First-principles data

At the r²SCAN+rVV10 level, the reaction Cl* + AsH3 → AsH2* + HCl on silicon (100) surface, 2×1 dimer reconstruction, with one chlorine atom on each dimer atom (1.18 nm² supercell) (remark: this method missed its lab check on barriers) shows an activation barrier from the adsorbed state of 1.13 eV and an apparent activation energy relative to the separated reactants of 0.98 eV. According to HSE06-D3(BJ)//r²SCAN+rVV10, the etch step CF3I(g) → CF3 (on 1 O and 1 Zr) + I (on 2 Zr) (CF3I breaking its C-I bond) on bare m-ZrO<sub>2</sub>(-111) (1.33 nm² surface cell) (remark: not checked against measurements) has an activation energy from the adsorbed state of 2.06 eV, an E<sub>TS</sub> (relative to separated reactants) of 1.30 eV, a reverse activation energy of 4.43 eV and an overall forward barrier (maximum energy rise between any two states in reaction order) of 2.06 eV. At the ωB97M-V//r²SCAN+rVV10 level, the reaction O-H* + O-HfCl3* → (O)2HfCl2* + HCl (later ligand exchange; following O-H* + HfCl4 → O-HfCl3* + HCl; the grafted Hf is bonded to one O and two OH of the surface) on hydroxylated hexagonal La2O3(0001), with 10.0 OH per nm² (1.20 nm² cell) (remark: r2SCAN+rVV10 missed its lab check on barriers; a lower path may exist; the saddle may be that of another motion) shows an E<sub>act</sub> of 1.94 eV, an E<sub>a</sub>,rev (from adsorbed products) of 0.07 eV and an E<sub>a</sub>,overall incl. desorption (largest energy increase from any state to a later one) of 2.31 eV. At the RPBE//r²SCAN+rVV10 level, the etch step (*O)Si(OH)3 + HCOOH(g) → *OH + Si(OCHO)(OH)3(g) (HCOOH breaking the last Si-O back bond; once the site has reacted with 2 H2O) on α-cristobalite SiO<sub>2</sub>(101) surface with 4.9 single silanols/nm² (1.63 nm² surface cell) (remark: r2SCAN+rVV10 missed its lab check on barriers) shows an activation energy from the adsorbed state of 2.38 eV, an E<sub>TS</sub> (relative to separated reactants) of 2.03 eV, an E<sub>a</sub>,rev (from adsorbed products) of 2.17 eV and an effective activation energy E<sub>a</sub>,eff (largest rise from any state to any subsequent state, desorption included) of 2.38 eV. According to rev-vdW-DF2//r²SCAN+rVV10, the reaction O-H* + Zr(NMe2)4 → O-Zr(NMe2)3* + HNMe2 (first ligand exchange) on hydroxylated beta-Ga<sub>2</sub>O<sub>3</sub> (010) surface with 5.8 terminal and 5.8 bridging OH groups per square nanometre (1.37 nm² surface cell) (remark: r2SCAN+rVV10 missed its lab check on barriers; a barrierless path may exist; other bonds change too) has an activation energy from the start of the reaction path of 0.18 eV, a TS energy vs. separated reactants of -1.42 eV, an E<sub>a</sub>,rev (from adsorbed products) of 0.89 eV and an E<sub>a</sub>,overall incl. desorption (largest energy increase from any state to a later one) of 0.84 eV. At the rev-vdW-DF2//r²SCAN+rVV10 level, the reaction Hf(NMe2)4 → Hf(NMe2)3* + NMe2* (Hf(NMe2)4 = tetrakis(dimethylamido)hafnium) at a full inhibitor layer of (diethylamino)trimethylsilane (bound by SiMe3(NEt2) → SiC7H18N* + ½ H2; 2.0 per nm²) on bare W(110) (1.48 nm² cell) (remark: not checked against measurements; an unconfirmed saddle; its electronic state is in doubt; other bonds change too; the inhibitors move aside, over an unknown barrier) shows an activation barrier from the adsorbed state of 2.23 eV. At the HSE06-D3(BJ)//r²SCAN+rVV10 with a CCSD(T) cluster correction level, the etch step (*N)2(*NH)Si(OH) + H2O(g) → (*N)2Si(OH)2···*NH2 (H2O adding across the Si-N back bond (to *NH), with a neighbouring group of the surface as the proton's relay) on β-Si3N4(0001) with 6.0 OH and 6.0 NH per nm² (1.50 nm² cell) (remark: r2SCAN+rVV10 missed its lab check on barriers; the surface is metastable, as it has a lower form) shows an activation energy from the adsorbed state of 1.99 eV, an E<sub>TS</sub> (relative to separated reactants) of 1.44 eV and a reverse activation energy of 0.40 eV. At the HSE06-D3(BJ)//r²SCAN+rVV10 level, the reaction F* + H* → HF(g) (recombinative desorption) at two neighbouring atoms of a step's edge (C-F and C-H) on stepped 4H-SiC(0001) surface with bilayer steps, H-terminated except at the reaction site (2.62 nm² surface cell) (remark: r2SCAN+rVV10 missed its lab check on barriers; a higher saddle may lie on the way; a spin crossing wasn't calculated; other bonds change too; the surface rearranged as it relaxed) shows an E<sub>act</sub> of 3.58 eV. At the r²SCAN+rVV10 level, the reaction aniline → NHPh* + H* (by N-H scission) on unpassivated a-Al<sub>2</sub>O<sub>3</sub> slab without adsorbates (1.11 nm² supercell) (remark: this method missed its lab check on barriers; one patch of a glass that a learned potential made) shows an activation barrier from the adsorbed state of 0.91 eV and an apparent activation energy relative to the separated reactants of -0.89 eV. At the RPBE//r²SCAN+rVV10 level, the reaction PhSH → SH* + C6H5* (PhSH = benzenethiol) on pristine Cu(111) (0.88 nm² supercell) (remark: r2SCAN+rVV10 missed its lab check on barriers) shows an activation barrier from the adsorbed state of 1.40 eV and an apparent activation energy relative to the separated reactants of 1.88 eV. According to r²SCAN+rVV10, the etch step (*Ge)2(*GeH)GeF + H2O(g) → (*Ge)2GeF(OH) + *GeH2 (H2O breaking the Ge-Ge dimer bond) on (2×1) Ge(100) with one hydrogen atom chemisorbed on each atom of the surface dimers (1.28 nm² surface cell) (remark: this method missed its lab check on barriers) has an activation energy from the adsorbed state of 1.06 eV, an E<sub>TS</sub> (relative to separated reactants) of 0.67 eV and a reverse activation energy of 0.97 eV. According to HSE06-D3(BJ)//r²SCAN+rVV10, the reaction GeH3* + H* → GeH2* + H2(g) (elimination from an adsorbed fragment; the group's H leaves with the other site's H) at two bonded surface atoms (Ge-GeH3 and Ge-H) on otherwise hydrogen-covered silicon (110) surface (1.25 nm² surface cell) (remark: not checked against measurements; may be too high, as the path was followed without spin) has an E<sub>act</sub> of 1.98 eV.